With rev-vdW-DF2, we obtain for Co(CO)2(NO) adsorbed on Si-terminated CoSi2(111) precovered with 16.1 Si per nm² (1.12 nm² cell) a smallest bond length between Co of the adsorbate and Si of the surface of 2.27 Å, a smallest bond length between O of the adsorbate and Si of the surface of 1.84 Å, a max. Co-C bond length (adsorbate) of 1.78 Å, an intra-adsorbate C–O bond length of 1.15 Å, an intra-adsorbate Co–N bond length of 1.63 Å and an intra-adsorbate N–O bond length of 1.27 Å.
Calculations on Co(CH3CH(CH3)NCHCNCH(CH3)CH3)(iPr-dad) adsorbed on Co/Si-terminated CoSi(100) (iPr-dad: 1,4-diisopropyl-1,4-diazabutadiene) with rev-vdW-DF2 yield a smallest bond length between Co of the adsorbate and Si of the surface of 2.29 Å, a shortest bond from adsorbate Co to surface Co of 2.61 Å, a smallest bond length between N of the adsorbate and Si of the surface of 1.82 Å, a smallest bond length between N of the adsorbate and Co of the surface of 1.91 Å, a smallest bond length between C of the adsorbate and Si of the surface of 1.89 Å and a longest C–C bond in the adsorbed species of 1.53 Å.